DFT results

crystal; space group; system; theory; remark; result
tetragonal SrSnO₃; I4/mcm; (100) plane strained biaxially by +3%; DFT (PBEsol); doubtful; hole conductivity effective mass (directional harmonic mean) 1.730 m_e
Nb2Mo2CP3; P3m1; -; PET-MAD-S 1.6 (machine-learned potential); -; bulk modulus 199 GPa
Fe₆PtAu; P4/mmm; -; DFT (PBEsol); -; "single-crystal elastic constant C13 173.4 GPa; single-crystal elastic constant C33 243.0 GPa; single-crystal elastic constant C44 106.0 GPa; largest local magnetic moment (spin contribution) 2.659 μB"
ZrAlB₄; Pmmm; -; DFT (PBE); -; "near-Fermi-level density of states (DOS, window half-width ≈ 0.2 eV) 0.161 states/eV per atom; G_Hill 134.1 GPa; Hill-averaged Young's modulus 333.3 GPa; ν_VRH 0.243; longitudinal wave velocity of the polycrystalline aggregate 9.141 km/s; S-wave velocity of the polycrystalline material 5.324 km/s"